r²SCAN+rVV10 run on silicon (100) surface in the 2×1 reconstruction with one fluorine atom at each end of every dimer, etch step (*Si)2(*SiF)Si• + HCl(g) → (*Si)2(*SiF)SiCl + H(g) (the dangling bond taking Cl from HCl), 1.18 nm² surface cell finished: length of the newly formed Si–Cl bond in the product = 2.06 Å
r²SCAN+rVV10 run on α-cristobalite SiO2(101) with 4.9 single silanols per nm², etch step (*O)3Si(SH) + HCl(g) → (*O)3SiCl + H2S(g) (HCl replacing SH), 1.63 nm² cell finished: length of the newly formed Si–Cl bond in the product = 2.04 Å